Simulation summary

MnAuGe in Cmcm, #63 / r2SCAN meta-GGA / magnetic moment per atom: 0.00 μB per atom
MnV$_2$S$_4$ in C2/m, #12 / r2SCAN+rVV10 / E$_f$: -1.22 eV atom⁻¹
FeAsTe in Pbca / r2SCAN meta-GGA / volume: 17.8 Å³/atom
Mg$_3$MoN$_4$ in C2/m, #12 / r2SCAN meta-GGA / magnetic moment per atom: 0.00 μB per atom
LuCoC in P4/mmm, (211) surface / r2SCAN meta-GGA / surface energy σ: 2.01 J/m²
Be$_2$V(PO$_4$)$_2$ in P2$_1$/c, #14 / r2SCAN+U / maximum local magnetic moment: 2.19 μ_B / magnetization: 0.00 T / magnetic energy difference ΔE = E$_{other}$ − E$_{FM}$ (lowest-energy other order): -7 meV per magnetic atom
SrCo$_5$P$_3$ in Cmcm, #63, (112) slab / r2SCAN meta-GGA / vacuum work function: 4.11 eV
Be$_4$Al$_5$V$_3$O$_{16}$ in Pmn2$_1$, #31 / r2SCAN+U / shear modulus of elasticity: 142 GPa / Young modulus: 352 GPa
La$_4$W$_3$MoO$_{14}$ in C2/m, #12 / r2SCAN+U / maximum local magnetic moment: 1.83 μ_B / magnetization: 0.31 T / magnetic energy difference ΔE = E$_{other}$ − E$_{FM}$ (lowest-energy other order): 11 meV per magnetic atom
FeVF$_5$ in P4$_2$/mnm, #136 / r2SCAN+U / volume: 12.8 Å³/atom
GaAl$_2$MoTe$_6$ in P1, #1 / r2SCAN+rVV10 / E$_f$: -0.40 eV atom⁻¹
Cs$_2$ErInBr$_6$ in Fm$\bar{3}$m, #225 / r2SCAN+rVV10 / volume: 39.6 Å³/atom
TiNb$_2$S$_4$ in Pmma, #51 / r2SCAN+rVV10 / volume: 17.4 Å³/atom
CrPoI in P$\bar{3}$m1, #164 / r2SCAN+rVV10 / magnetic moment per atom: 0.00 μB per atom
FeOsO4 in P21212, transition: Néel / r2SCAN+U linear response, Monte Carlo / T_N (linear response): 751 K
Ca$_2$Fe$_3$IrSi$_4$ in P1, #1 / r2SCAN meta-GGA / maximum local magnetic moment: 2.36 μ_B / magnetization: 0.00 T / magnitude of the spin polarisation of the Fermi-level density of states: 0.00 % / magnetic energy difference ΔE = E$_{other}$ − E$_{FM}$ (lowest-energy other order): -58 meV per magnetic atom
AgCd$_2$AlTe$_4$ in I$\bar{4}$2m, #121 / HSE06 hybrid DFT / calculated E$_g$: 1.83 eV
Cu$_2$Mo$_2$Te$_5$ in P$\bar{3}$m1, #164 / r2SCAN+rVV10 / theoretical density: 7.40 g cm⁻³ / energy above the lowest-energy combination of other phases: 147 meV atom⁻¹ / atomisation energy per atom: 3.72 eV atom⁻¹
CaRuInGe$_2$ in P2$_1$/m, #11 / r2SCAN meta-GGA / E$_f$: -0.42 eV atom⁻¹
GaNbWS$_5$ in Pm, #6 / r2SCAN+rVV10 / theoretical density: 5.29 g cm⁻³ / energy above the lowest-energy combination of other phases: 55 meV atom⁻¹ / atomisation energy per atom: 5.17 eV atom⁻¹ / electronic density of states at the Fermi level N(E$_F$): 0.22 per eV per atom
ScSi in Pmma / r2SCAN meta-GGA / volume: 19.0 Å³/atom
In$_4$C in P2$_1$/m, #11 / r2SCAN meta-GGA / theoretical density: 6.76 g cm⁻³ / atomisation energy per atom: 3.43 eV atom⁻¹ / electronic density of states at the Fermi level N(E$_F$): 0.36 per eV per atom
Hf$_2$VAu in I4/mmm, #139 / r2SCAN meta-GGA / magnetic moment per atom: 0.56 μB per atom
Li2Mn4GeSbN2 in P4/mmm / r2SCAN meta-GGA / volume: 13.1 Å³/atom
Mn3VTe4 in P63/mmc, (30-31) surface / r2SCAN+rVV10 / surface energy σ: 0.73 J/m²
Sn3O5Te in P-62m / r2SCAN+rVV10 / calculated E$_g$^dir: 1.99 eV
ScTiFeCo3GaAl in R3m / r2SCAN meta-GGA / E$_f$: -0.39 eV atom⁻¹
Nb$_3$O$_5$ in P$\bar{1}$, #2, spin-restricted / r2SCAN meta-GGA / theoretical density: 5.70 g cm⁻³ / atomisation energy per atom: 6.84 eV atom⁻¹ / electronic density of states at the Fermi level N(E$_F$): 0.234 per eV per atom
Ti$_4$O$_3$N$_2$ in P4/mmm, #123 / r2SCAN meta-GGA / calculated E$_g$: 0.00 eV
InSbO$_3$ in C2, #5 / r2SCAN+rVV10 / magnetic moment per atom: 0.00 μB per atom
Zr$_3$Ta$_2$N$_4$ in P6$_3$/mmc, #194, (21$\bar{3}$0) slab / DFT (PBEsol) / surface energy σ: 2.52 J/m²
NaIn$_2$Bi in Cmcm, #63 / r2SCAN+rVV10 / volume: 27.4 Å³/atom